Calculated properties

According to r²SCAN ΔSCF on r²SCAN+rVV10 geometries, an O atom (bonded to C and Si, and to Hf of the surface; one of 3 alike) of intact adsorbed Si(OEt)4 on pristine (-111) facet of m-HfO2 (surface coverage 0.76 nm⁻²) (remark: not checked against measurements) has an O 1s core-level shift (CLS) referenced to O bonded to C and Si in gas-phase tetraethoxysilane of 0.27 eV, an initial-state part of the O 1s shift (relative to O bonded to C and Si in gaseous Si(OEt)4) of 1.79 eV and a final-state (screening) part of the O 1s shift (relative to O bonded to C and Si in gaseous Si(OEt)4) of -1.52 eV.
According to r²SCAN ΔSCF on HSE06 geometries, an O atom (bonded to 3 Al at 1.73 to 1.90 Å; 4.3 Å from the defect's centre; 2.1 Å into the amorphous Al2O3 from the interface) at an O vacancy with 2 N in place of 2 O beside it (charge 0; 0.6 Å into the amorphous InGaZnO4 from the interface) in a stack of amorphous Al2O3 on amorphous InGaZnO4 (remark: atoms' shifts narrowly missed their lab check; one small model of the interface; includes a wider rearrangement of the stack) has an O 1s chemical shift from the average binding energy in the bulk-like region of the amorphous Al2O3 in the absence of the defect of -0.68 eV.